compound	theory	remark	N(E) within ~0.4 eV of EF [states/eV per atom]
body-centered cubic Ag	DFT (PBE)	doubtful	0.280